Within r2SCAN, nickel at the aluminum position in alpha-alumina (spin state with total moment 1 μB for defect charge 0 and 2 μB for defect charge -1) is found to have a mass-weighted displacement ΔQ between charge states 0 and -1 of 1.25 amu^½ Å and a maximum ionic displacement between the 0 and -1 charge states of 0.14 angstrom. A pair made of tin at the silicon position and phosphorus at the silicon position in quartz (silica) (P3$_2$21) (spin state with total moment 0 μB for defect charge +1 and 1 μB for defect charge 0) was studied in DD-r2SCAN, where its mass-weighted displacement ΔQ between charge states +1 and 0 equals 6.89 amu^½ Å and its maximum ionic displacement between the +1 and 0 charge states equals 0.79 angstrom. Within HISS, a pair made of zinc at the gallium position and cadmium at the gallium position in wurtzite gallium nitride (spin state with total moment 2 μB for defect charge 0 and 1 μB for defect charge -1) is found to have a mass-weighted displacement ΔQ between charge states 0 and -1 of 1.85 amu^½ Å and a maximum ionic displacement between the 0 and -1 charge states of 0.12 angstrom. Potassium at the gallium position in β-gallium oxide (C2/m) (on Ga bonded to 4 O at 1.84 Å on average, magnetization 4 μB per cell at charge +2 and 3 μB per cell at charge +1, not the lowest-energy form at charge +1) was studied in DD-r2SCAN (remark: the same atoms are lower as another defect; the spin is unsure), where its mass-weighted displacement ΔQ between charge states +2 and +1 equals 2.62 amu^½ Å and its maximum ionic displacement between the +2 and +1 charge states equals 0.14 angstrom. Within HISS, Mg on Zr's site in monoclinic ZrO2 (P21/c) (net spin 1 μB at charge +1 and 0 μB at charge 0) (remark: the same atoms are lower as another defect) is found to have a mass-weighted displacement ΔQ between charge states +1 and 0 of 2.51 amu^½ Å and a maximum ionic displacement between the +1 and 0 charge states of 0.22 angstrom. Ti on Al's site in wurtzite AlN (P63mc) (net spin 0 μB at charge +1 and 1 μB at charge 0) was studied in r2SCAN, where its mass-weighted displacement ΔQ between charge states +1 and 0 equals 1.03 amu^½ Å and its maximum ionic displacement between the +1 and 0 charge states equals 0.09 angstrom.